PtNiO₃ (space group R3̄), (112̄0) surface plane, 5.1 Å film / r2SCAN (remark: not the ground state) / nearest-neighbor distance averaged over all atoms: 1.891 Å / extent of the slab's atomic coordinates along the surface normal: 5.065 Å / shortest interatomic distance: 1.827 Å
SnI₂O₆F₂ (space group P2₁), neutral Va_F (site 2 of 2), 44-atom cell, from the pure elements / SOGGA (remark: doubtful: it includes the strain energy of another functional's geometry) / E_f: 4.25 eV
Zn₁₀PdNi (space group Imm2) / r2SCAN / atomic volume: 13.5 A^3/atom
Zn₂HgTe₃ (space group P3m1), (112̄0) surface plane, 8.8 Å film / r2SCAN / surface energy: 0.22 J/m^2
Cu3Au-type Pt₃Cr, Al_Cr, 1 in 8 / PBEsol+DMFT / long-time d-shell moment in the paramagnet (maximum over sites): 3.645 μ_B / largest instantaneous d-electron local moment: 3.860 μ_B
Zn₃Cd₃S₄Se₂ (space group Cm) / r2SCAN+rVV10 / atomic volume: 23.0 A^3/atom
Sn₂Ti₆O (space group P3̄m1), neutral Snᵢ, 27-atom cell, from the pure elements / HSE06 (remark: doubtful: it includes the strain energy of another functional's geometry) / E_f: 4.55 eV
MoHf₂N₃ (space group P6̄m2), neutral Nᵢ, 48-atom cell, from the pure elements / PBEsol / E_f: 1.89 eV
CsBF4 (space group Pnma) / SCAN+rVV10 / calculated largest eigenvalue gap in the neighborhood of the Fermi level: 8.549 eV / calculated gap between the highest occupied and lowest unoccupied levels: 8.549 eV
Sn3SiGe4 (space group Amm2), neutral Ge-on-Sn antisite (next to 2 Ge and 2 Sn), 32-atom cell, from the pure elements / PBEsol / E_f: -0.20 eV
fcc Fe (space group Fm-3m), Co substituting for Fe, 3.7% Co / r2SCAN+rVV10 / density of electronic states g(E) within roughly 0.4 eV on either side of the Fermi level: 0.881 states/eV per atom / spin polarization around the Fermi energy: -66.30 % / cell spin magnetic moment: 74.9 μ_B / maximum local spin moment: 2.912 μ_B
SnGe₃Te₄ (space group Pm), neutral Sn_Te (site 4 of 4), 32-atom cell, from the pure elements / r2SCAN+rVV10 / E_f: 1.29 eV
BiInTl₂Br₆ (space group R3), Cd_Tl (site 2 of 2), 1 in 8 / vdW-DF-C09 / calculated largest eigenvalue gap in the neighborhood of the Fermi level: 0.904 eV / calculated gap between the highest occupied and lowest unoccupied levels: 0.212 eV
NiCoZrHf (space group Amm2), (110) surface plane, 6.3 Å film / HSE06 (remark: doubtful: it includes the strain energy of another functional's geometry) / surface energy: 1.94 J/m^2
PbBiLaSnO₆ (space group R3) / PBEsol (remark: doubtful: the cell and its end members may not have kept one structure) / ΔE_mix vs. R3 SnBi₂PbO₆ and R3 SnLa₂PbO₆: 12.83 meV per atom
Al₆GaInRh₈ (space group I4/mmm) / PBEsol / ΔE_f: -0.93 eV atom⁻¹
BiTlLiCs (space group R3m), Ge_Bi, 1 in 8 / PBEsol / substitution energy: 1.08 eV
Ti2W3C2N3 (space group P3m1), neutral N vacancy (site 3 of 3), 40-atom cell, from the pure elements / r2SCAN (remark: doubtful) / E_f: 3.71 eV
Y4Sb3Bi (space group Pm-3m), As substituting for Bi, 1 in 4 / r2SCAN+D3(BJ)-ATM / substitution energy: -1.25 eV
Al₃ZnY₄ (space group P4/mmm) / r2SCAN / lattice parameter a: 3.549 Å / c: 14.74 Å / calculated density: 4.489 g/cm3 / nearest-neighbor distance averaged over all atoms: 3.105 Å / shortest interatomic distance: 3.076 Å
TiIr2In (space group P4/mmm), (110) surface, 4.2 Å film / mBEEF / work function φ: 4.73 eV
D019 Co₃Mo, Cd_Mo, 1 in 6 / r2SCAN / density of electronic states g(E) within roughly 0.4 eV on either side of the Fermi level: 0.884 states/eV per atom / spin polarization around the Fermi energy: -26.71 % / cell spin magnetic moment: 16.06 μ_B / maximum local spin moment: 1.375 μ_B
Ni₂LaSbN (space group Cmcm) / r2SCAN+rVV10 / ΔE_f: -0.75 eV atom⁻¹
Na4C4PN3 (space group Fmm2) / PET-OMat-S (machine-learned potential) (remark: doubtful: the cell and its end members may not have kept one structure) / ΔE_mix vs. Pmmn NaCN and Pmmn NaCP: 51.54 meV per atom